Simulation summary

Hg4SSeTe3Zn (space group #8) | r²SCAN+D3(BJ)-ATM | average volume per atom 30 Å³/atom
AlCuPdZn (space group #216) | DFT (PBEsol) | average volume per atom 13 Å³/atom
Ca3I2MgNP (space group #6) | PET-MAD-S 1.6+D3(BJ) (machine-learned potential) | average volume per atom 24 Å³/atom
CuInNi (space group #216) | PET-OMat-S (machine-learned potential) | average volume per atom 17 Å³/atom
AlAsIn3P3 (space group #38) | hybrid DFT (HSE06) | average volume per atom 25 Å³/atom
HfS3 (space group P21/m) | HSE06+D3 | average volume per atom 21 Å³/atom
MgCu2SiS3Se (space group Cm) | DFT (r2SCAN) | average volume per atom 19 Å³/atom
Ru5Ge (space group P2/m), +1% uniaxial strain along [010] | HISS | average volume per atom 13 Å³/atom